LaBiSe (I4/mmm); r2SCAN+rVV10 (remark: metallic, and in good metals electrons carry most of the heat); bulk over shear modulus: 1.63; longitudinal sound speed: 3.82 km/s; transverse sound speed: 2.22 km/s; mean sound speed: 2.46 km/s; Debye temperature: 237 K; minimum lattice thermal conductivity: 0.48 W/(m K)